DFT results

* gaseous HfF(NMe2), name: (dimethylamido)fluorohafnium: ωB97M-V without VV10//ωB97X-D3(BJ) dipole moment 3.12 D
* nickel–rhodium neutral-atom pair in isolation, lowest-lying state found, taken as positive with the positive pole at Rh: scalar-relativistic r2SCAN dipole moment (0.3 Å apart) 1.34 D, dipole moment (0.35 Å apart) 2.29 D, dipole moment (0.4 Å apart) 2.70 D, dipole moment (0.45 Å apart) 2.95 D, dipole moment (0.5 Å apart) 5.45 D, dipole moment (0.6 Å apart) 0.72 D
* sodium–tellurium neutral-atom pair in isolation, lowest-lying state found, taken as positive with the positive pole at Te: scalar-relativistic r2SCAN dipole moment (2.2 Å apart) -6.61 D, dipole moment (2.4 Å apart) -7.21 D
* gaseous GeMe(OH)3, name: trihydroxy(methyl)germane: ωB97M-V without VV10//ωB97X-D3(BJ) dipole moment 0.28 D
* gaseous Zn(CH3O)Cl: ωB97X-D3(BJ) dipole moment 1.61 D
* gaseous W(OSi(NH2)3)Cl4: ωB97X-D3(BJ) dipole moment 5.22 D
* chlorine–palladium neutral-atom pair in isolation, lowest-lying state found, taken as positive with the positive pole at Pd: scalar-relativistic r2SCAN dipole moment (1.2 Å apart) 1.47 D, dipole moment (1.3 Å apart) 1.72 D, dipole moment (1.4 Å apart) 1.87 D, dipole moment (1.5 Å apart) 2.01 D, dipole moment (1.6 Å apart) 2.17 D, dipole moment (1.8 Å apart) 3.11 D
* boron–argon neutral-atom pair in isolation, lowest-lying state found, taken as positive with the positive pole at Ar: scalar-relativistic r2SCAN dipole moment (0.07 Å apart) 2.77 D, dipole moment (0.1 Å apart) 2.78 D, dipole moment (0.125 Å apart) 2.76 D, dipole moment (0.15 Å apart) 2.69 D, dipole moment (0.2 Å apart) 2.55 D, dipole moment (0.25 Å apart) 2.40 D
* an isolated pair of neutral Li and Ca atoms, lowest electronic state found, positive if the Ca end is positive: scalar-relativistic r2SCAN dipole moment (0.3 Å apart) 0.76 D, dipole moment (0.35 Å apart) 0.69 D, dipole moment (0.4 Å apart) 0.70 D, dipole moment (0.45 Å apart) 0.78 D, dipole moment (0.5 Å apart) 0.86 D, dipole moment (0.6 Å apart) 0.97 D
* gaseous Ti(C11H13N3)(NMe2)2 (C11H13N3 has SMILES CN(Cc1ccc[n-]1)Cc1ccc[n-]1), from the crystal with space group P212121, 4 formula units per primitive cell: rev-vdW-DF2 dipole moment 3.34 D, mean Ti-N bond length 2.041 Å
* gaseous Cu(C7H11N2)2 (C7H11N2 has SMILES CC([NH-])=CC1=NCCC1), from the crystal with space group P-1, 2 formula units per primitive cell: rev-vdW-DF2 dipole moment 0.42 D, lowest harmonic wavenumber 30 cm-1, mean Cu-N bond length 1.952 Å
* gaseous TeMe2, name: dimethyltellurium: ωB97M-V without VV10//ωB97X-D3(BJ) dipole moment 1.27 D